Calculated properties

PdAg7 (space group Fm-3m, #225) by r²SCAN => λ_e-ph 0.09, relative contribution of the three lowest phonon branches to λ 18 %, superconducting T_c 0.00 K, superconducting Tc from anisotropic theory 0.00 K, phonon-enhanced Sommerfeld coefficient 4.0 mJ/(K² mol of formula units), total density of states at E_F (spin up + spin down) 0.20 per eV per atom
LaAu3In4 (space group P4/mmm) by r²SCAN => λ_e-ph 0.57, relative contribution of the three lowest phonon branches to λ 32 %, superconducting T_c 0.88 K, superconducting Tc from anisotropic theory 0.91 K, superconducting transition temperature from the McMillan formula 1.0 K, superconducting transition temperature from the Allen–Dynes formula 1.0 K
ScRu6P4 (space group P-6m2, #187) by r²SCAN => λ_e-ph 0.45, relative contribution of the three lowest phonon branches to λ 28 %, superconducting T_c 0.80 K, superconducting Tc from anisotropic theory 1.2 K, superconducting transition temperature from the McMillan formula 0.95 K, superconducting transition temperature from the Allen–Dynes formula 0.97 K
YCuAl (space group P-62m) by r²SCAN => λ_e-ph 0.42, relative contribution of the three lowest phonon branches to λ 23 %, superconducting T_c 0.42 K, superconducting Tc from anisotropic theory 0.54 K, superconducting transition temperature from the McMillan formula 0.49 K, superconducting transition temperature from the Allen–Dynes formula 0.50 K
Sc4AsP3 (space group Cmmm, #65) by r²SCAN => λ_e-ph 0.11, relative contribution of the three lowest phonon branches to λ 10 %, superconducting T_c 0.00 K, superconducting Tc from anisotropic theory 0.00 K, phonon-enhanced Sommerfeld coefficient 2.2 mJ/(K² mol of formula units), total density of states at E_F (spin up + spin down) 0.10 per eV per atom
La2RhIrB2N2 (space group P-4m2) by PBEsol + SOC => λ_e-ph 0.32, relative contribution of the three lowest phonon branches to λ 17 %, superconducting T_c 0.00 K, superconducting Tc from anisotropic theory 0.00 K, phonon-enhanced Sommerfeld coefficient 5.9 mJ/(K² mol of formula units), total density of states at E_F (spin up + spin down) 0.24 per eV per atom
ZrTi2Ni9 (space group R-3m, #166) by r²SCAN => λ_e-ph 0.08, relative contribution of the three lowest phonon branches to λ 15 %, superconducting T_c 0.00 K, superconducting Tc from anisotropic theory 0.00 K, phonon-enhanced Sommerfeld coefficient 7.4 mJ/(K² mol of formula units), total density of states at E_F (spin up + spin down) 0.24 per eV per atom
La3TiSb5 (space group P63/mcm, #193) by r²SCAN => λ_e-ph 0.36, relative contribution of the three lowest phonon branches to λ 10 %, superconducting T_c 0.00 K, superconducting Tc from anisotropic theory 0.24 K, phonon-enhanced Sommerfeld coefficient 10 mJ/(K² mol of formula units), total density of states at E_F (spin up + spin down) 0.36 per eV per atom